Simulation summary

At the r²SCAN+rVV10 level, Hg2S4O4 (P21/m, No. 11) shows a magnetic moment of 0.00 μB/atom.
At the r²SCAN+rVV10 level, Y3KS5 (Cmcm, No. 63) shows a magnetic moment of 0.00 μB/atom.
At the r²SCAN+rVV10 level, Pb2Sb3O9Br (P-3, No. 147) shows a magnetic moment of 0.00 μB/atom.
According to DFT-r2SCAN, LiYTe5 (Cmcm) has a magnetic moment of 0.00 μB/atom.
According to DFT-r2SCAN, Ni2RhP (Cmcm) has a magnetic moment of 0.00 μB/atom.
At the r²SCAN+rVV10 level, Cs2AsP2 (Fmmm, No. 69) shows a magnetic moment of 0.00 μB/atom.
At the DFT-r2SCAN level, AlGaLi2O4 (R-3m, No. 166) shows a magnetic moment of 0.00 μB/atom.
At the DFT-r2SCAN level, CuVMo3S8 (Pnma) shows a magnetic moment of 0.00 μB/atom.
According to DFT-r2SCAN, In2PtY (Cmcm, No. 63) has a magnetic moment of 0.00 μB/atom.
At the r²SCAN+rVV10 level, CdAg2GeS4 (Pna21, No. 33) shows a magnetic moment of 0.00 μB/atom.
At the r²SCAN+rVV10 level, AgPS3 (C2/m) shows a magnetic moment of 0.00 μB/atom.
At the r²SCAN+rVV10 level, SnMg22Te24 (Amm2, No. 38) shows a magnetic moment of 0.00 μB/atom.
At the DFT-r2SCAN level, Zr5Sb2 (Ibam, No. 72) shows a magnetic moment of 0.00 μB/atom.
At the DFT-r2SCAN level, ZnNiSi (Pnma, No. 62) shows a magnetic moment of 0.00 μB/atom.
According to DFT-r2SCAN, IrY3Te2 (C2/m, No. 12) has a magnetic moment of 0.00 μB/atom.
At the DFT-r2SCAN level, K15MgIn15SnO32 (Cm) shows a magnetic moment of 0.00 μB/atom.